First-principles data

r2SCAN+U run on FeScTeO6 (P42nm, No. 102), at 600 K finished: cubic force at classical thermal amplitudes (% of harmonic) = 19, percentage contribution of four-phonon processes to the scattering of heat-carrying phonons = 6, Wigner coherence term as a percentage of total κ_L = 10